Computed values

[PET-MAD-S 1.6 (machine-learned potential)] Zn3Cd3Se2Te4 (space group P3m1, no. 156): lowest optical phonon at the zone centre (negative if imaginary) = 21.13 cm⁻¹